Crystal & Symmetry & System & Theory & Electron affinity [eV] \\
\hline
SnPtS4 & - & 2D sheet & HSE06 & 4.63 \\
MgTa2O6 & P42/mnm & (001) surface, 4.6 Å film & PBE & 5.56 \\